Ti5Ga [No. 65] by DFT-PBEsol -> bulk modulus B0 122 GPa
Cd2HgSTe2 [No. 44] by MACE-MPA-0 (machine-learned potential) -> bulk modulus B0 37 GPa
BaSrAuP [F-43m] by DFT (r2SCAN) -> bulk modulus B0 45 GPa
Sc3MoSn2N2 [No. 156] by MACE-MPA-0 (machine-learned potential) -> bulk modulus B0 111 GPa
Ta2CuAl [I4/mmm] by PET-OMAD-S (machine-learned potential) -> bulk modulus B0 164 GPa
Fe5Ir [No. 65] by DFT-PBEsol -> bulk modulus B0 206 GPa
Sc2YN3 [No. 164] by DFT (r2SCAN) -> bulk modulus B0 194 GPa
Be2CuAlS4 [No. 121] by PET-MAD-S 1.6 (machine-learned potential) -> bulk modulus B0 88 GPa